| Compound | Symmetry | Method | Result |
|---|---|---|---|
| rhombohedral Sr3Na12Rb2Te10 | R-3m | vdW-DF-cx | formation energy from the elements -1.0 eV per atom |
| tetragonal BiCaO2Cl (001) | I4mm | r²SCAN+rVV10 | surface formation energy 0.5 J m-2 |
| orthorhombic GaBa3Sb3 (001) | Cmce | r²SCAN+rVV10 | ionization energy 3.3 eV |
| Cs2CaH4 | I4/mmm | r²SCAN+rVV10 | magnetic moment 0.0 μ_B/atom |